First-principles data

At the r²SCAN+rVV10 level, the reaction [CH3O3S]* + Ru(tmm)(CO)3 → [CH3O3S]Ru(tmm)(CO)2* + CO (Ru(tmm)(CO)3 = tricarbonyl(trimethylenemethane)ruthenium) at a full inhibitor layer of methanesulfonic acid (bound by MeSO3H → CH3SO3* + ½ H2; 5.7 per nm²) on bare Ru(0001) (1.57 nm² cell) (remark: not checked against measurements; an unconfirmed saddle) shows an apparent barrier (transition state vs. separated reactants) of 1.20 eV and an activation barrier from the adsorbed state of 1.61 eV.
At the rev-vdW-DF2//r²SCAN+rVV10 level, the reaction O-H* + HfCp(NMe2)3 → O-Hf(C5H5)(NMe2)2* + HNMe2 (HfCp(NMe2)3 = (cyclopentadienyl)tris(dimethylamido)hafnium) at a full inhibitor layer of pivalic acid (bound by tBuCOOH + OH* → C5H9O2* + H2O; 3.3 per nm²), less one molecule per cell, on amorphous HfO2 with 6.7 OH/nm² (1.19 nm² surface unit cell) (remark: not checked against measurements; one patch of a glass that a learned potential made) shows an apparent barrier (transition state vs. separated reactants) of 1.61 eV, an activation barrier from the adsorbed state of 2.50 eV, a ΔE‡ shift of the TS level by the inhibitor (inhibited − uninhibited, best site on each) of 3.01 eV, a reaction energy before product desorption, relative to the separated reactants of 0.45 eV and an overall reaction energy, separated reactants to separated products of 0.00 eV.